Computed values

With HSE06 hybrid DFT, we obtain for a neutral Au-on-Pd antisite (site 2 of 3) in Pd5AuAl6 in P2/m (24-atom cell) a DOS within ~0.4 eV of EF of 0.204 states/eV per atom.
With DFT-LDA, we obtain for a tetragonal Ir1 Pt1(0 0 1) slab in #141 (7.8 Å thin film) a work function φ of 5.68 eV.